DFT results

Within HSE06, sodium holmium fluoride (NaHoF4) in P3 (remark: 4f levels left out) is found to have a calculated band gap of 9.73 eV.
Bi2CdTiO6 in R3 was studied in r²SCAN, where its volume equals 13.8 Å³ per atom.
intermetallic CoOsIr in Ama2 was studied in r²SCAN, where its formation energy equals 0.08 eV per atom.
Within PBE, SnBrCl in Pnma is found to have a density of 3.51 g/cm³, an energy above competing phases of 2 meV/atom and a cohesive energy of 2.91 eV/atom.
RbLi2YF6 (rubidium lithium yttrium fluoride) in P21/m was studied in r²SCAN, where its formation energy equals -3.60 eV per atom.
Within HSEsol, SrCa2P2 (strontium calcium phosphide) in P-3m1 is found to have a calculated least direct gap of 2.67 eV and a density of 2.74 g/cm³.
Within r2SCAN+U, Rb2FeSO4F2 in P21 is found to have a net magnetic moment of 0.00 μB per atom.
Within HSE06, CsCl2F in P4/mmm is found to have a calculated least direct gap of 4.15 eV.
Within r²SCAN, MgAl2SiN4 in Pmn21 is found to have a calculated least direct gap of 5.05 eV.
LaHfN3 (lanthanum hafnium nitride) in Pmmn was studied in r²SCAN, where its volume equals 14.5 Å³ per atom.
CuZn2GaSe4 in P2221 was studied in r2SCANh, where its formation energy equals -0.77 eV per atom.
RbS (rubidium sulfide) in P3121 was studied in r2SCAN+rVV10, where its bulk modulus equals 17 GPa.
Within r²SCAN, ordered Ba0.5Sr0.5VO3 in P4/mmm is found to have a largest atomic moment of 0.83 μB, a magnetisation of 0.20 T, a size of the spin polarisation at Fermi level of 100 % and a lead of parallel spins over the best other order of 10 meV per magnetic atom.
Within r²SCAN, intermetallic ScPd2Au in Pmmn is found to have a shear modulus of 47 GPa and a Young's modulus of 128 GPa.
U2Co5B4 in Fmmm (compare: mixture) was studied in PBEsol, where its volume in PBEsol equals 10.72 Å³ per atom, its formation energy in PBEsol equals -0.412 eV per atom and its largest moment on an atom in PBEsol equals 0.87 μB.
Within r2SCAN+U, Cs2FeBr6 (cesium iron bromide) in Fm-3m (remark: the magnetic order is undecided) is found to have a largest atomic moment of 3.84 μB, a magnetisation of 0.15 T, a size of the spin polarisation at Fermi level of 65 % and a lead of parallel spins over the best other order of 2 meV per magnetic atom.
Na2CoP in P4/nmm was studied in r²SCAN, where its volume equals 22.4 Å³ per atom.
Within r2SCAN+D4, N2S3O in Cc is found to have a calculated band gap of 1.95 eV.
La4Fe3O12 (lanthanum iron oxide) in P-1 was studied in r2SCAN+U, where its largest atomic moment equals 3.56 μB, its magnetisation equals 0.59 T and its lead of parallel spins over the best other order equals 3 meV per magnetic atom.
Li2PdF6 (lithium palladium fluoride) in P42/mnm was studied in HSE06, where its calculated band gap equals 4.29 eV.
Within r2SCAN+rVV10, K2NaSb (potassium sodium antimonide) in P4/nmm is found to have a density of 2.85 g/cm³, an energy above competing phases of 14 meV/atom and a cohesive energy of 2.01 eV/atom.
Within r2SCAN+U, FeGaO3 in R3m is found to have a calculated band gap of 1.94 eV. Experiment gives FeGaO3 (Pna21) a band gap of 2.7 eV (approximate value, photocatalyst powder).
Within r²SCAN, CoCu3Ge4O12 in Im-3 is found to have a volume of 9.3 Å³ per atom.
SrCa2SnS4 (strontium calcium tin sulfide) in Cm was studied in r²SCAN, where its volume equals 24.9 Å³ per atom.